| formula | symmetry | case | observed | functional | remark | E_form [eV atom⁻¹] |
|---|---|---|---|---|---|---|
| BaSO4 | Cmcm | - | BaSO4 (Pnma): formation enthalpy = -1473.2 kJ/mol, or -2.5448 eV/atom (298 K) | GGA-PBEsol | - | -2.36 |
| AlNbB₄ | Pmmm | - | - | GGA-PBE | - | -0.35 |
| cubic germanium monotelluride | - | - | GeTe (R3m): formation enthalpy = -7.8 kcal/mol (298 K) | GGA-PBE | - | -0.08 |
| Ba2ZrTiO6 | P4/mmm | - | - | r²SCAN | - | -3.54 |
| Ba2ZrSnSe6 | P4/mmm | - | - | GGA-PBEsol | - | -1.21 |
| Nb₂MoZr₂N₅ | R3m | - | - | WC | - | -1.51 |
| ZrWC₂ | P3m1 | - | - | GGA-PBEsol | - | -0.03 |
| LaAlO₃ (lanthanum aluminum oxide) | Cmcm | - | LaAlO3 (perovskite, R-3c): formation enthalpy = -1801.6 kJ/mol (298 K) | MACE-MPA-0+D3(BJ) (machine-learned potential) | - | -3.52 |
| Pd₃Co₅ | P6̄m2 | - | - | GGA-PBE | - | 0.07 |
| Al₄Sn | I4/mmm | - | - | GGA-PBE | - | 0.10 |
| Zr₄HfSe₁₀ | R3̄m | - | - | MACE-MPA-0 (machine-learned potential) | - | -1.04 |
| Ru3SiGe4 | P3m1 | - | - | GGA-PBE | doubtful: it includes the strain energy of another functional's geometry | 0.09 |
| Pt₂SSe₃ | P3m1 | - | - | PBE+D3(BJ) | - | -0.39 |
| cubic perovskite PbSnO3 | Pm-3m | - | - | GGA-PBE | - | -1.32 |
| Ga₂Sc₂YN₅ | I4mm | - | - | LDA | - | -1.35 |
| Mn2AsP2 | P63/mmc | - | - | LDA | doubtful: it includes the strain energy of another functional's geometry | -0.19 |
| TiZrHfSe₆ | R3 | - | - | PBE+D3(BJ) | - | -1.25 |
| InAuCuZr₂ | Cmmm | - | - | GGA-PBEsol | - | -0.43 |
| Nb₂TaP₃ | Cm | Cm order with 25% unlike pairs | - | GGA-PBE | doubtful: it includes the strain energy of another functional's geometry | -1.01 |
| CaF₂ (calcium difluoride) | Fm3̄m | - | formation enthalpy = -1229.3 kJ/mol, or -4.2469 eV/atom (fluorite, 298 K) | PBE+D3(BJ) | doubtful: it includes the strain energy of another functional's geometry | -4.00 |
| WZrSi | Ima2 | - | - | GGA-PBEsol | - | -0.47 |
| PtCo₃Si₈ | Cmmm | - | - | GGA-PBE | doubtful: it includes the strain energy of another functional's geometry | -0.44 |
| W3MoO12 | Cmmm | - | - | GGA-PBEsol | doubtful: it includes the strain energy of another functional's geometry | -2.10 |
| Sc2ZnO4 | R3m | - | - | WC | doubtful: it includes the strain energy of another functional's geometry | -2.91 |
| In₂NP | P3m1 | - | - | LDA | - | -0.02 |
| Sn₆GeC₉ | R3m | - | - | RPBE | - | 1.06 |
| LiLaOS | P4/nmm | - | - | vdW-DF-cx | - | -2.68 |
| Cd₂SSe | R3̄m | - | - | GGA-PBE | - | -0.50 |
| MnCdSeTe | Cm | - | - | GGA-PBEsol | - | -0.27 |
| Mn2FeNbO6 | R3 | - | - | PBE+U | - | -2.30 |
| Zn₂Mn₂N | Cmmm | - | - | GGA-PBEsol | not the ground state | -0.08 |
| WTaS₄ | - | two-dimensional crystal | - | PET-MAD-S 1.6 (machine-learned potential) | - | -1.08 |